Simulation summary

DFT-r2SCAN run on SrPtSn3 (I4mm) finished: occupation n_5d per Pt atom = 9.1, mean energy of the filled platinum 5d states measured from the Fermi level = -3.79 eV, occupation n_5s per Sn atom = 1.5, mean energy of the filled tin 5s states measured from the Fermi level = -7.42 eV, occupation n_5p per Sn atom = 2.8, mean energy of the filled tin 5p states measured from the Fermi level = -3.24 eV
DFT-r2SCAN run on Ta4AlP (P4/mcc) finished: occupation n_5d per Ta atom = 4.1, mean energy of the filled tantalum 5d states measured from the Fermi level = -2.52 eV, occupation n_3p per Al atom = 2.4, mean energy of the filled aluminum 3p states measured from the Fermi level = -3.46 eV, occupation n_3p per P atom = 3.4, mean energy of the filled phosphorus 3p states measured from the Fermi level = -5.93 eV
r2SCAN+rVV10 run on C15H13CdN3O5S (P-1) finished: occupation n_2p per C atom = 2.8, VBM-referenced center of mass of the occupied C 2p partial DOS = -4.86 eV, occupation n_2p per O atom = 5.0, VBM-referenced center of mass of the occupied O 2p partial DOS = -2.86 eV, occupation n_3p per S atom = 1.2, VBM-referenced center of mass of the occupied S 3p partial DOS = -6.02 eV
DFT-r2SCAN run on Na2IrTeO6 (R3) finished: occupation n_2p per O atom = 5.0, VBM-referenced center of mass of the occupied O 2p partial DOS = -4.06 eV
r2SCAN+rVV10 run on In3GaBi2 (Pmc21) finished: occupation n_6s per Bi atom = 1.8, mean energy of the filled bismuth 6s states measured from the Fermi level = -10.63 eV, occupation n_6p per Bi atom = 3.1, mean energy of the filled bismuth 6p states measured from the Fermi level = -2.85 eV
DFT-r2SCAN run on Ca3PuHf2N6 (C2/m) finished: occupation n_2p per N atom = 4.3, VBM-referenced center of mass of the occupied N 2p partial DOS = -2.82 eV
DFT-r2SCAN run on YFeRhGe2 (I-4m2) finished: occupation n_4s per Ge atom = 1.3, mean energy of the filled germanium 4s states measured from the Fermi level = -9.62 eV, occupation n_4p per Ge atom = 3.1, mean energy of the filled germanium 4p states measured from the Fermi level = -3.71 eV
DFT-r2SCAN run on ordered Zr0.2Ti0.8Co (P4/mmm) finished: occupation n_4d per Zr atom = 3.3, mean energy of the filled zirconium 4d states measured from the Fermi level = -2.36 eV, occupation n_3d per Ti atom = 2.9, mean energy of the filled titanium 3d states measured from the Fermi level = -2.32 eV, occupation n_3d per Co atom = 7.8, mean energy of the filled cobalt 3d states measured from the Fermi level = -2.58 eV
DFT-r2SCAN run on Y2Rh3Ge (R-3m) finished: occupation n_4p per Ge atom = 2.9, mean energy of the filled germanium 4p states measured from the Fermi level = -3.81 eV
DFT-r2SCAN run on La3Al5 (Cmcm) finished: occupation n_5d per La atom = 2.2, mean energy of the filled lanthanum 5d states measured from the Fermi level = -1.50 eV, occupation n_4f per La atom = 0.1, mean energy of the filled lanthanum 4f states measured from the Fermi level = -1.06 eV, occupation n_3p per Al atom = 2.1, mean energy of the filled aluminum 3p states measured from the Fermi level = -2.02 eV
DFT-r2SCAN run on Ca2IrO4 (I4_1/acd) finished: occupation n_5d per Ir atom = 6.7, mean energy of the filled iridium 5d states measured from the Fermi level = -3.72 eV, occupation n_2p per O atom = 5.1, mean energy of the filled oxygen 2p states measured from the Fermi level = -4.08 eV
DFT-r2SCAN run on Sc2NiGa8 (P4/mmm) finished: occupation n_3d per Sc atom = 2.1, mean energy of the filled scandium 3d states measured from the Fermi level = -2.45 eV, occupation n_3d per Ni atom = 8.9, mean energy of the filled nickel 3d states measured from the Fermi level = -2.76 eV, occupation n_4s per Ga atom = 1.1, mean energy of the filled gallium 4s states measured from the Fermi level = -6.77 eV
DFT-r2SCAN run on La2NiPdN (P4/mmm) finished: occupation n_4d per Pd atom = 9.3, mean energy of the filled palladium 4d states measured from the Fermi level = -3.35 eV, occupation n_2p per N atom = 4.1, mean energy of the filled nitrogen 2p states measured from the Fermi level = -4.19 eV
DFT-r2SCAN run on TlS2IO8 (C2/m) finished: occupation n_5p per I atom = 3.3, VBM-referenced center of mass of the occupied I 5p partial DOS = -3.12 eV, occupation n_2p per O atom = 4.8, VBM-referenced center of mass of the occupied O 2p partial DOS = -3.08 eV
r2SCAN+U run on Y2Co(SO4)2(TeO3)2 (P-1) finished: occupation n_4d per Y atom = 1.1, VBM-referenced center of mass of the occupied Y 4d partial DOS = -4.15 eV, occupation n_3d per Co atom = 7.2, VBM-referenced center of mass of the occupied Co 3d partial DOS = -2.29 eV, occupation n_5s per Te atom = 1.3, VBM-referenced center of mass of the occupied Te 5s partial DOS = -8.46 eV
DFT-r2SCAN run on EuAl2Si2 (P-3m1) finished: occupation n_3p per Si atom = 3.1, mean energy of the filled silicon 3p states measured from the Fermi level = -2.83 eV